Calculated properties

β-FeSi₂, niobium replacing iron (site 2 of 2), 1 in 16 by r2SCANh => computed widest DOS gap near the Fermi level EF 1.034 eV, computed highest occupied to lowest unoccupied eigenvalue gap 1.034 eV, total spin magnetic moment of the cell 1 μ_B, maximum local spin moment 1.308 μ_B [experimental value: undoped FeSi2 (orthorhombic β, Cmce): band gap 0.85 eV (298 K, direct)]
Ru₂Si, film, in (010) orientation,, about 8 Å thick, with W for the outermost Ru by HSE12 => electronic density of states near the Fermi level (within about 0.2 eV) 0.461 states/eV per atom
Ge₂SbS₃ (P1̄, No. 2), neutral sulfur vacancy (next to 1 Ge and 2 Sb), 36-atom cell, from the pure elements by PET-OMat-S (machine-learned potential) (remark: doubtful: it includes the strain energy of another functional's geometry) => defect formation energy 1.07 eV
Ag4Hg2Ge2TeS3Se4 (P1) by vdW-DF-cx (remark: doubtful: it includes the strain energy of another functional's geometry) => formation energy per atom -0.19 eV per atom
TiV4Cr (C2/m), (010) surface, 8.3 Å film by HSE06 (remark: doubtful: it includes the strain energy of another functional's geometry) => surface energy γ 2.39 J/m²
YFe₄Ge₂(100) slab (P4₂/mnm, No. 136), 3.6 Å film by PBEsol => electronic density of states near the Fermi level (within about 0.2 eV) 0.720 states/eV per atom, spin polarization near the Fermi level -6.01 %, maximum local spin moment 2.409 μ_B
Ta₂Rh₃(010) slab (Fdd2, No. 43), 13.1 Å film by HSE06 => electronic density of states near the Fermi level (within about 0.2 eV) 0.567 states/eV per atom
RuNi₂Al₃ (P3̄m1, No. 164), neutral nickel vacancy, 36-atom cell by PBEsol => electronic density of states near the Fermi level (within about 0.4 eV) 0.469 states/eV per atom
Ba₂ScZrO₆ (Fm3̄m, No. 225), molybdenum replacing zirconium, 1 in 4 by HSE06 => substitution energy E_sub -1.48 eV
MoTe₂, aluminum replacing molybdenum in a sheet, 25% Al by MS0 (remark: doubtful) => work function Φ 4.77 eV
NbPdGa(110) slab (I4mm, No. 107), 6.1 Å film by HISS (remark: doubtful: it includes the strain energy of another functional's geometry) => surface energy γ 1.97 J/m²
Hf3S2SeTe3, neutral Se-on-Te antisite in a sheet, 36-atom cell by HSE12 (remark: doubtful) => electron affinity (EA) 4.55 eV
MgCu2P2O8 (P1), As substituting for P (site 2 of 2), 1 in 8 by B3LYP => computed highest occupied to lowest unoccupied eigenvalue gap 3.538 eV, total spin magnetic moment of the cell 0.000 μ_B, maximum local spin moment 0.774 μ_B
Sn₃Ge₆Si (Cm, No. 8), lead replacing tin (site 1 of 3), 1 in 9 by rSCAN => electronic density of states near the Fermi level (within about 0.4 eV) 0.038 states/eV per atom
Ag₂Cr₂SnS₆(110) slab (C2/m, No. 12), 10.3 Å film by HSE06 => net magnetic moment μ 0.55 μB/atom
Au4In3Sn3Sb2 (Cm), neutral Sn-on-Au antisite (next to 5 In and 3 Sb), 36-atom cell by PBEsol => electronic density of states near the Fermi level (within about 0.4 eV) 0.424 states/eV per atom